Calculated properties

the gas-phase dissociation Ru(C2Me2)(CO)4 → Ru(CO)4 + MeC≡CMe, C2Me2: 2-butyne | B2GP-PLYP-D3(BJ)//ωB97X-D3(BJ) (remark: not checked against measurements) | bond strength (BDE, 0 K): 1.13 eV
gas-phase dissociation ScCl2(NEtMe) → ScCl2 + NEtMe | PBE0-D3(BJ)//ωB97X-D3(BJ) (remark: not checked against measurements) | bond strength (BDE, 0 K): 3.84 eV
the gas-phase dissociation CHCl2I → CHCl2 + I | CCSD(T)//ωB97X-D3(BJ) (remark: not checked against measurements) | bond strength (BDE, 0 K): 1.85 eV
the gas-phase dissociation SF2Br → SF2 + Br | PBE0-D3(BJ)//ωB97X-D3(BJ) (remark: not checked against measurements) | bond strength (BDE, 0 K): 0.82 eV
removal of one fluorine atom from an isolated GeF3I molecule to leave GeF2I | r²SCAN-D4//ωB97X-D3(BJ) (remark: not checked against measurements) | bond strength (BDE, 0 K): 4.99 eV
gas-phase dissociation WCl5(NCMe) → WCl5 + MeCN, NCMe: acetonitrile | PBE0-D3(BJ)//ωB97X-D3(BJ) (remark: not checked against measurements) | bond strength (BDE, 0 K): 0.85 eV
reaction SnH(SiH3)(g) → SnH(g) + SiH3(g) | r²SCAN-D4//ωB97X-D3(BJ) (remark: not checked against measurements) | bond strength (BDE, 0 K): 2.05 eV
removal of one chlorine atom from an isolated HfCl(NH2)3 molecule to leave Hf(NH2)3 | CCSD(T)//ωB97X-D3(BJ) (remark: not checked against measurements) | bond strength (BDE, 0 K): 5.47 eV
dissociation of gaseous RuBr into Ru and Br atoms | B2GP-PLYP-D3(BJ)//ωB97X-D3(BJ) (remark: not checked against measurements; an atom's spin-orbit lowering may be too small) | bond strength (BDE, 0 K): 3.23 eV
the gas-phase dissociation BMe(NMe2) → BMe + NMe2 | ωB97M-V//ωB97X-D3(BJ) (remark: not checked against measurements) | bond strength (BDE, 0 K): 4.01 eV
gas-phase dissociation MoO(OMe) → Mo(OMe) + O | CCSD(T)//ωB97X-D3(BJ) (remark: not checked against measurements; some of this molecule's thresholds have a large triples correction) | bond strength (BDE, 0 K): 6.89 eV
removal of one bromine atom from an isolated CrBr4 molecule to leave CrBr3 | r²SCAN-D4//ωB97X-D3(BJ) (remark: not checked against measurements) | bond strength (BDE, 0 K): 2.42 eV